Calculated properties

With PBEsol, we obtain for Ga2Ca [P63/mmc, No. 194] a bulk modulus of 55 GPa.

Calculations on F in an interstitial position in SnCaO3 [Pnma, No. 62] with the study of a defect (r2SCAN, against HSE06's band edges) yield a mid-gap defect formation energy in the most favourable chemical-potential limit of 3.41 eV and a formation energy of interstitial F at mid-gap, referenced to elemental F of -0.06 eV.